Computed values

| compound | lab value | theory | remark | result |
|---|---|---|---|---|
| Ga0.25Al0.75As–GaSb0.3125P0.6875 heterointerface grown on GaAs(001) | - | HSE06+SOC | the electron barrier from the first layer into the second and hole barrier from the first layer into the second missed their lab checks | ΔEc (second layer relative to the first layer) 0.139 eV |
| InP–In0.3125Al0.6875P0.5625Sb0.4375 heterointerface grown on InP(001) | - | HSE06+SOC | the electron barrier from the first layer into the second and hole barrier from the first layer into the second missed their lab checks | ΔEc (second layer relative to the first layer) 0.608 eV |
| AlSb0.6875As0.3125–AlSb0.5P0.5 heterointerface grown on AlSb0.5P0.5(001) | - | HSE06+SOC | the electron barrier from the first layer into the second and hole barrier from the first layer into the second missed their lab checks | ΔEc (second layer relative to the first layer) -0.093 eV |
| GaP0.3125As0.6875–GaSb0.5P0.5 heterointerface grown on GaAs(001) | - | HSE06+SOC | the electron barrier from the first layer into the second and hole barrier from the first layer into the second missed their lab checks | ΔEc (second layer relative to the first layer) 0.118 eV |
| Al0.5625In0.4375P–Ge heterointerface grown on Ge(110) | - | HSE06+SOC | this method failed a lab check: barrier for electrons | ΔEc (second layer relative to the first layer) -0.161 eV |
| Al0.5In0.5P–GaAs heterointerface grown on GaAs(110) | the interface of GaAs with In0.5Al0.5P: conduction band offset 0.31 eV (In0.5Al0.5P's edge is the higher) | HSE06+SOC | - | ΔEc (second layer relative to the first layer) -0.185 eV |
| InSb0.3125P0.6875–Ga0.3125In0.6875As heterointerface grown on InAs(001) | - | HSE06+SOC | - | ΔEc (second layer relative to the first layer) -0.424 eV; calculated band gap Eg of the first layer 0.602 eV |
| In0.0625Ga0.9375P0.75Sb0.25–GaAs heterointerface grown on GaAs(001) | - | HSE06+SOC | the electron barrier from the first layer into the second and hole barrier from the first layer into the second missed their lab checks | ΔEc (second layer relative to the first layer) -0.361 eV |